First-principles data

chd adsorbed on Ru(0001) precovered with 1.3 PhEt per nm², 1.59 nm² cell, PhEt: ethylbenzene, chd: 1,3-cyclohexadiene; rev-vdW-DF2 (remark: this method missed its lab check on clean surfaces; the clean surface's cell may differ in width); change in adsorption energy from the clean surface (positive if weaker): 0.45 eV
Mo((CH3)3CN)2(N(CH3)2)2 adsorbed on Mo(321) precovered with 5.4 Si per nm², 1.67 nm² cell; RPBE//rev-vdW-DF2 (remark: the same calculation in rev-vdW-DF2 missed its lab check on clean surfaces; an adsorbed state may be short-lived; the clean surface was searched harder than the layer); change in adsorption energy from the clean surface (positive if weaker): 1.91 eV